DFT results

RPBE//r2SCAN+rVV10 gives the reaction NH2(surface) + HCl(g) → Cl(surface) + NH3(g) on β-Si3N4(0001) with 6.0 NH2 and 6.0 NH per nm², after replacing 2.0 NH2 per nm² by Cl (1.50 nm² cell) (remark: not checked against measurements) a ΔEr averaged over coverage from 0 to this value of -0.51 eV and a mean differential reaction energy over the coverage step from 0.7 per nm² to this coverage of -0.51 eV.

rev-vdW-DF2//r2SCAN+rVV10 gives the reaction Cl(surface) + HF(g) → F(surface) + HCl(g) on Si0.5Ge0.5(100)-2×1 with one Cl per dimer atom, post-replacement of 1.6 Cl/nm² with F (1.23 nm² cell) (remark: r2SCAN+rVV10 missed its lab check on metals; one random arrangement of the alloy) a ΔEr averaged over coverage from 0 to this value of -0.13 eV and a mean differential reaction energy over the coverage step from 0.8 per nm² to this coverage of -0.12 eV.

r2SCAN+rVV10 predicts that the reaction Cl(g) → Cl(surface) on Cl adsorbed on clean Ru(0001), coverage 5.3 nm⁻² (0.76 nm² cell) (remark: this method missed its lab check) has a ΔEr averaged over coverage from 0 to this value of -4.17 eV.

RPBE//r2SCAN+rVV10 gives the reaction 1/2 N2(g) → N(surface) on N adsorbed on clean Mo(100), coverage 7.6 nm⁻² (0.79 nm² cell) (remark: r2SCAN+rVV10 missed its lab check; r2SCAN+rVV10's magnetism here may be an artefact) a ΔEr averaged over coverage from 0 to this value of -1.62 eV and a mean differential reaction energy over the coverage step from 5.1 per nm² to this coverage of -0.60 eV.